Simulation summary

Ba2ScO4 (space group I4/mmm) | r2SCAN (remark: the magnetic order is undecided) | net magnetic moment: 0.1 μB per atom
K3FeO3 (space group C2/m) | r2SCANh | net magnetic moment: 0.0 μB per atom
hexavanadium tridecaoxide (space group C2) | HSE06 | net magnetic moment: 0.0 μB per atom
CaFe2O4-type calcium gallate | r2SCAN | net magnetic moment: 0.0 μB per atom
As8S3 (space group R32) | r2SCAN | net magnetic moment: 0.0 μB per atom
LuNiO3 (space group Pnma) | r2SCAN | net magnetic moment: 0.2 μB per atom
PbNbF6 (space group C2/m) | r2SCAN (remark: the magnetic order is undecided) | net magnetic moment: 0.1 μB per atom
cubic strontium magnesium tungstate | r2SCAN | net magnetic moment: 0.0 μB per atom
Rb2LiVS4 (space group Fddd) | r2SCANh | net magnetic moment: 0.0 μB per atom
cubic La2O3 (space group Ia-3) | r2SCAN | net magnetic moment: 0.0 μB per atom
ordered Hg0.25Zn0.75Te (space group I-42m) | r2SCAN | net magnetic moment: 0.0 μB per atom
Ag2HgSiSeS3 (space group Pmn2_1) | r2SCAN | net magnetic moment: 0.0 μB per atom
Ag8Se (space group I4/mmm) | r2SCAN | net magnetic moment: 0.0 μB per atom
MnCo3Ge2 (space group P-3m1) | r2SCAN | net magnetic moment: 1.0 μB per atom
KSc2F7 (space group Cmmm) | r2SCAN | net magnetic moment: 0.0 μB per atom
Li2S2O7 (space group Pnma) | r2SCAN | net magnetic moment: 0.0 μB per atom
V8MoCr2 (space group C2/m) | r2SCAN (remark: the magnetic order is undecided) | net magnetic moment: 0.1 μB per atom
cesium hexabromotungstate(IV) (space group I4/mmm) | r2SCAN | net magnetic moment: 0.0 μB per atom
calcium nitride (space group Ia-3) | r2SCAN | net magnetic moment: 0.0 μB per atom
TiCrAs (space group P-62m) | r2SCAN | net magnetic moment: 0.7 μB per atom
Ba2MnTeO6 (space group Fm-3m) | HSE06 | net magnetic moment: 0.0 μB per atom
NaCuO (space group I4/mmm) | r2SCAN | net magnetic moment: 0.0 μB per atom
PtSi3P2 (space group P1) | HSE06 | net magnetic moment: 0.0 μB per atom
FeCo4In5 (space group P4/mmm) | r2SCAN (remark: the magnetic order is undecided) | net magnetic moment: 0.0 μB per atom
ferric selenite (space group P6_3/m) | HSE06 | net magnetic moment: 0.0 μB per atom
Fe3Al3Si2 (space group P-1) | r2SCAN | net magnetic moment: 0.0 μB per atom
Nd2PdAu2 (space group C2/m) | r2SCAN (remark: 4f moments left out) | net magnetic moment: 0.0 μB per atom
Al2GeTe (space group I-42d) | r2SCAN | net magnetic moment: 0.0 μB per atom
BaMn2F6 (space group P-31m) | r2SCAN+U (remark: the magnetic order is undecided) | net magnetic moment: 1.1 μB per atom
1T-tin disulfide | r2SCAN+rVV10 | net magnetic moment: 0.0 μB per atom
NaMgRhH6 (space group F-43m) | r2SCAN | net magnetic moment: 0.0 μB per atom
Fe2TeO6 (space group P42/mnm) | r2SCAN+U | net magnetic moment: 0.0 μB per atom